Computed values

LAK on r2SCAN geometries gives an O atom (bonded to 2 In and 2 Zn at 1.93 to 2.26 Å) in amorphous InZnO_x (In/Zn = 1/2) (pristine, quenched model 5) (remark: such values missed their lab check; a learned potential made the glass) an oxygen-17 quadrupolar coupling C_Q of 2.50 MHz.
LAK on r2SCAN geometries predicts that an O atom (bonded to 1 Ga and 3 Zn; 3.50 Å from the defect) at an O vacancy holding two H (charge +2; as one H on metal and a hydroxyl; the missing O was bonded to 1 Ga and 3 Zn; nearest metals Ga at 1.7 Å, Zn at 2.3 Å, Zn at 2.8 Å, Zn at 3.0 Å and Zn at 3.4 Å) in amorphous GaZnO_x (Ga/Zn = 1/2) (remark: such values missed their lab check; a learned potential made the glass) has an oxygen-17 quadrupolar coupling C_Q of -1.63 MHz.
DFT (r2SCAN) predicts that an O atom (bonded to 1 In and 3 Ga; to 1 In and 2 Ga without the defect; 3.80 Å from the defect) at an O vacancy (charge 0; the missing O was bonded to 4 Ga; nearest metals Ga at 1.5 Å, Ga at 2.0 Å, Ga at 2.3 Å, Ga at 2.4 Å and Ga at 3.3 Å) in amorphous In-Ga oxide (In:Ga = 1:5) (remark: such values missed their lab check; a learned potential made the glass) has an oxygen-17 quadrupolar coupling C_Q of 1.83 MHz and an EFG asymmetry parameter η of 0.70.
HSE06 on r2SCAN geometries predicts that an O atom (bonded to 2 In and 1 Zn; 2.88 Å from the defect) at an O vacancy holding one H (charge +1; as H on metal; the missing O was bonded to 3 In and 1 Zn; nearest metals In at 1.9 Å, In at 2.3 Å, In at 2.3 Å, Zn at 2.7 Å and In at 3.3 Å) in amorphous InZnO_x (In/Zn = 2/1) (remark: such values missed their lab check; a learned potential made the glass) has an oxygen-17 quadrupolar coupling C_Q of 4.21 MHz.
LAK on r2SCAN geometries gives an O atom (bonded to 1 Ga and 2 Zn; to 2 Ga and 1 Zn without the defect; 3.76 Å from the defect) at interstitial H (charge -1; as a hydroxyl; nearest metals Ga at 2.4 Å, Ga at 2.6 Å, Zn at 2.7 Å, Ga at 2.8 Å and Ga at 2.8 Å) in amorphous GaZnO_x (Ga/Zn = 1/1) (remark: such values missed their lab check; a learned potential made the glass; metals trap two of the electrons) an oxygen-17 quadrupolar coupling C_Q of 4.58 MHz.
LAK on r2SCAN geometries gives an O atom (bonded to 3 Ga; to 1 In and 2 Ga without the defect; 2.36 Å from the defect) at an O vacancy (charge +2; the missing O was bonded to 1 In and 2 Ga; nearest metals Ga at 2.1 Å, Ga at 2.4 Å, Ga at 2.8 Å, In at 3.2 Å and Ga at 3.4 Å) in amorphous In-Ga oxide (In:Ga = 1:2) (remark: such values missed their lab check; a learned potential made the glass; includes a lasting rearrangement of the glass) an oxygen-17 quadrupolar coupling C_Q of 6.10 MHz.
LAK on r2SCAN geometries predicts that an O atom (bonded to 3 Ga; 2.83 Å from the defect) at an O vacancy holding one H (charge -1; as H on metal; the missing O was bonded to 1 In and 2 Ga; nearest metals Ga at 1.8 Å, Ga at 2.0 Å, In at 2.5 Å, Zn at 3.3 Å and Ga at 3.4 Å) in a-InGaZnO (In:Ga:Zn = 1:4:1) (remark: such values missed their lab check; a learned potential made the glass; it may ionize in a larger cell; metals trap two of the electrons, and in HSE06 such forms are almost never as stable as charge +1) has an oxygen-17 quadrupolar coupling C_Q of 5.51 MHz.
LAK on r2SCAN geometries gives an O atom (bonded to 1 Ga and 2 Zn; 3.30 Å from the defect) at interstitial H (charge -1; as a hydroxyl; nearest metals Ga at 2.5 Å, Ga at 2.5 Å, Ga at 2.5 Å, Zn at 2.6 Å and Ga at 3.2 Å) in amorphous GaZnO_x (Ga/Zn = 5/1) (remark: such values missed their lab check; a learned potential made the glass; metals trap two of the electrons) an oxygen-17 quadrupolar coupling C_Q of 4.89 MHz.
LAK on r2SCAN geometries predicts that an O atom (bonded to 4 Zn at 1.91 to 1.98 Å) in a-InGaZnO (In:Ga:Zn = 1:3:6) (pristine, quenched model 8) (remark: such values missed their lab check; a learned potential made the glass) has an oxygen-17 quadrupolar coupling C_Q of 1.33 MHz.
HSE06 on r2SCAN geometries predicts that an O atom (bonded to 1 In and 3 Zn; 3.00 Å from the defect) at an O vacancy (charge +2; the missing O was bonded to 1 In and 3 Zn; nearest metals Zn at 2.2 Å, In at 2.3 Å, Zn at 2.3 Å, Zn at 2.5 Å and Zn at 3.3 Å) in amorphous In-Zn oxide (In:Zn = 1:5) (remark: such values missed their lab check; a learned potential made the glass) has an oxygen-17 quadrupolar coupling C_Q of -2.17 MHz.
DFT (r2SCAN) predicts that an O atom (neighbours Ga at 1.82 Å (which has 5 O), Ga at 1.85 Å (4 O), In at 2.47 Å (6 O); 2.35 Å from the defect) at an O vacancy with one H 2.8 Å away (charge -1; as H on metal; the missing O was bonded to 3 In; the metals nearest to the vacant site are In at 1.6 Å, In at 1.8 Å, In at 2.3 Å, In at 3.2 Å and Ga at 3.6 Å) in a-InGaZnO (In:Ga:Zn = 3:1:1) (remark: such values missed their lab check; a learned potential made the glass; it may ionize in a larger cell; metals trap two of the electrons, and in HSE06 such forms are almost never as stable as charge +1) has an oxygen-17 quadrupolar coupling C_Q of 5.35 MHz and an EFG asymmetry parameter η of 0.23.
DFT (r2SCAN) predicts that an O atom (bonded to 3 Ga; 2.85 Å from the defect) at interstitial H (charge +1; as a hydroxyl; nearest metals Zn at 2.3 Å, Ga at 2.4 Å, Zn at 2.5 Å, Ga at 2.7 Å and Ga at 3.2 Å) in amorphous GaZnO_x (Ga/Zn = 2/1) (remark: such values missed their lab check; a learned potential made the glass; includes a lasting rearrangement of the glass) has an oxygen-17 quadrupolar coupling C_Q of 6.21 MHz and an EFG asymmetry parameter η of 0.13.
DFT (r2SCAN) predicts that an O atom (bonded to 2 In and 1 Ga; 2.68 Å from the defect) at an O vacancy (charge +2; the missing O was bonded to 2 In and 2 Zn; nearest metals In at 2.3 Å, In at 2.6 Å, Zn at 2.7 Å, Zn at 3.0 Å and Zn at 3.1 Å) in amorphous In-Ga-Zn oxide (In:Ga:Zn = 2:1:3) (remark: such values missed their lab check; a learned potential made the glass) has an oxygen-17 quadrupolar coupling C_Q of 3.32 MHz and an EFG asymmetry parameter η of 0.03.
LAK on r2SCAN geometries predicts that an O atom (bonded to 2 In and 1 Zn; 2.68 Å from the defect) at interstitial H (charge -1; as H on metal; nearest metals Zn at 1.7 Å, In at 2.0 Å, Zn at 2.5 Å, Zn at 3.2 Å and In at 3.3 Å) in amorphous In-Zn oxide (In:Zn = 5:1) (remark: such values missed their lab check; a learned potential made the glass; usually not the lowest form at this charge) has an oxygen-17 quadrupolar coupling C_Q of 5.46 MHz.
r2SCAN with semicore states gives an O atom (bonded to 2 In and 1 Ga at 1.88 to 2.28 Å) in a-InGaZnO (In:Ga:Zn = 3:2:1) (pristine, quenched model 5) (remark: such values missed their lab check; a learned potential made the glass) an oxygen-17 quadrupolar coupling C_Q of 5.34 MHz.
DFT (r2SCAN) gives an O atom (bonded to 1 In, 1 Ga and 1 Zn; 2.89 Å from the defect) at an O vacancy (charge 0; the missing O was bonded to 2 In and 1 Ga; nearest metals In at 1.5 Å, Ga at 1.7 Å, Zn at 2.5 Å, In at 2.7 Å and Ga at 3.0 Å) in amorphous InGaZnO4 of low density (4.75 g/cm³) (remark: such values missed their lab check; a learned potential made the glass; includes a lasting rearrangement of the glass) an oxygen-17 quadrupolar coupling C_Q of -3.08 MHz and an EFG asymmetry parameter η of 0.82.
r2SCAN with semicore states predicts that an O atom (bonded to 2 In and 1 Zn at 1.96 to 2.11 Å) in a-InGaZnO (In:Ga:Zn = 5:1:6) (pristine, quenched model 7) (remark: such values missed their lab check; a learned potential made the glass; the sign means little, as η is near 1) has an oxygen-17 quadrupolar coupling C_Q of -4.99 MHz.
DFT (r2SCAN) gives an O atom (bonded to 1 In and 2 Ga; 2.52 Å from the defect) at an O vacancy with one H 2.6 Å away (charge -1; as H on metal; the missing O was bonded to 3 In and 1 Ga; the metals nearest to the vacant site are In at 1.7 Å, Ga at 2.2 Å, In at 2.2 Å, Ga at 2.5 Å and Ga at 3.5 Å) in amorphous InGaO_x (In/Ga = 2/1) (remark: such values missed their lab check; a learned potential made the glass; metals trap two of the electrons, and in HSE06 such forms are almost never as stable as charge +1) an oxygen-17 quadrupolar coupling C_Q of 6.66 MHz and an EFG asymmetry parameter η of 0.27.
LAK on r2SCAN geometries predicts that an O atom (bonded to 1 In and 2 Ga at 1.85 to 2.11 Å) in a-InGaZnO (In:Ga:Zn = 2:3:1) (pristine, quenched model 5) (remark: such values missed their lab check; a learned potential made the glass) has an oxygen-17 quadrupolar coupling C_Q of -2.76 MHz.
HSE06 on r2SCAN geometries predicts that an O atom (bonded to 3 In and 1 Zn; 3.33 Å from the defect) at an O vacancy holding two H (charge +2; as one H on metal and a hydroxyl; the missing O was bonded to 3 In; nearest metals In at 2.1 Å, In at 2.1 Å, In at 2.2 Å, In at 3.0 Å and In at 3.5 Å) in a-InGaZnO (In:Ga:Zn = 4:1:1) (remark: such values missed their lab check; a learned potential made the glass; the structure isn't a minimum in HSE06) has an oxygen-17 quadrupolar coupling C_Q of -3.06 MHz.
LAK on r2SCAN geometries gives an O atom (bonded to 4 Zn; to 5 Zn without the defect; 2.19 Å from the defect) at an O vacancy (charge +2; the missing O was bonded to 4 Zn; nearest metals Zn at 1.9 Å, Zn at 2.1 Å, Zn at 2.4 Å, Zn at 2.9 Å and Zn at 2.9 Å) in amorphous In-Zn oxide (In:Zn = 1:3) (remark: such values missed their lab check; a learned potential made the glass) an oxygen-17 quadrupolar coupling C_Q of 2.45 MHz.
HSE06 on r2SCAN geometries gives an O atom (neighbours Zn at 1.86 Å (which has 3 O), Zn at 1.99 Å (4 O), Zn at 2.05 Å (4 O), Zn at 2.08 Å (5 O); 4.0 Å from the defect) at interstitial H (charge -1; as H on metal; nearest metals Zn at 1.6 Å, Zn at 1.7 Å, Zn at 3.1 Å, Zn at 3.5 Å and Ga at 3.5 Å) in amorphous GaZnO_x (Ga/Zn = 1/5) (remark: such values missed their lab check; a learned potential made the glass; usually not the lowest form at this charge; includes a lasting rearrangement of the glass) an oxygen-17 quadrupolar coupling C_Q of -2.88 MHz and an EFG asymmetry parameter η of 0.67.
HSE06 on r2SCAN geometries gives an O atom (bonded to 3 Ga; 3.29 Å from the defect) at an O vacancy (charge +2; the missing O was bonded to 3 Ga; nearest metals Ga at 1.7 Å, Ga at 2.1 Å, Ga at 2.8 Å, Ga at 3.1 Å and Ga at 3.6 Å) in amorphous Ga2O3 (remark: such values missed their lab check; a learned potential made the glass; includes a lasting rearrangement of the glass) an oxygen-17 quadrupolar coupling C_Q of 6.73 MHz.